compound, method, remark, activation barrier from the adsorbed reactant [eV]
breakdown of SiH3SiH2 already adsorbed on molybdenum (110) into SiH3* and SiH2*, r2SCAN+rVV10//rev-vdW-DF2, the same calculation in rev-vdW-DF2 missed its lab check; the saddle is mainly another motion than the bond's breaking; further bonds break past the saddle, 0.27
breakdown of RuO(C2H4)F3 already adsorbed on ruthenium (0001) into RuOF3* and C2H4*, r2SCAN+rVV10//rev-vdW-DF2, "the same calculation in rev-vdW-DF2 missed its lab check; only an estimate, as no saddle converged; further bonds break past the saddle", 0.33